SiGe (F-43m) with Be on 3.12% of the Si sites (7.3×10²⁰ cm⁻³), ordered alloy, periodic array of neutral dopants, at the undoped r2SCAN lattice, no spin-orbit coupling by TASK on r2SCAN geometries (remark: not checked against measurements) -> dopant scattering potential for holes (rms matrix element times cell volume, between states 0.57 Å⁻¹ apart and 0.34 eV from the band edge) 97 eV Å³
aluminum-doped Si3Ge (P-4m2) containing 1.9×10²⁰ cm⁻³ of substitutional Al_Si (0.521% of that sublattice), ordered alloy, neutral dopant supercell, mm2 site bonded to 2 Si and 2 Ge, cell not relaxed after doping (undoped r2SCAN lattice), no spin-orbit by DFT-r2SCAN (remark: not checked against measurements; another form is close in energy, and other methods may prefer it) -> dopant scattering potential for holes (rms matrix element times cell volume, between states 0.40 Å⁻¹ apart and 0.08 eV from the band edge) 210 eV Å³